Calculated properties

orthorhombic Cu5 Ti1 (space group Cmmm, #65) (on the lattice of TiPt5) was studied in r2SCAN meta-GGA, where its softest optical mode frequency at q = 0 (negative if unstable) equals 77.62 cm^-1.

Ga3P2As (space group P3m1) (-2.25% biaxial strain in the (0001) plane) was studied in MS2, where its volume equals 20.7 Å3/atom.